Calculated properties

Crystal; Space group; System; Theory; Remark; Strain perpendicular to the (010) plane [%]
CuMoO4-III; P-1; -1.5% biaxial strain in the (010) plane; DFT-r2SCAN; not the ground state; 1.306
YScAl2N4; C2/m; (010) biaxial strain, ε = +1.2%; DFT-r2SCAN; -; -0.563
indium antimonide; Cmcm; (010) biaxial strain, ε = +1.2%; DFT-r2SCAN; -; -0.677